Simulation summary

[PET-MAD-S 1.6 (machine-learned potential)] W2PtPd3 (space group Pmm2): compression modulus = 241 GPa
[MACE-MPA-0 (machine-learned potential)] BaZnS2 (space group P42/m, tetragonal): compression modulus = 24 GPa
[DFT-PBEsol] Mg2Cd2Se3Te (space group C2): compression modulus = 46 GPa
[PET-OMat-S (machine-learned potential)] Eu5Pd2 (space group C2/c, monoclinic): compression modulus = 28 GPa
[DFT-r2SCAN] BaSrSH2 (space group C2/m, monoclinic): compression modulus = 39 GPa
[DFT-PBEsol] Ba2PdCuP2 (space group P-6m2, hexagonal): compression modulus = 71 GPa
[DFT-PBEsol] NbPt3 (space group I4/mmm): compression modulus = 284 GPa
[PET-MAD-S 1.6 (machine-learned potential)] Mo8AlCdGe2C4 (space group Imm2, orthorhombic): compression modulus = 160 GPa
[PET-OMat-S (machine-learned potential)] TiRhCuSn (space group F-43m, cubic) (remark: doubtful: the cell is unstable against strain in DFT): compression modulus = 150 GPa
[DFT-PBEsol] Zr3TiMo2N6 (space group C2/m, monoclinic): compression modulus = 273 GPa
[rVV10] GaAlSeS (space group P3m1, trigonal): compression modulus = 33 GPa
[SevenNet-0 (machine-learned potential)] CaMg3Nb2N6 (space group P1, triclinic): compression modulus = 130 GPa
[HSE06+D3(BJ)] ScSbS3 (space group P21/m): compression modulus = 44 GPa
[DFT-PBEsol] Fe2Ge (space group P-62m): compression modulus = 181 GPa
[rVV10] In7GaSe5S3 (space group Pm, monoclinic): compression modulus = 29 GPa
[DFT-PBEsol] TaWCr2 (space group P4/mmm): compression modulus = 271 GPa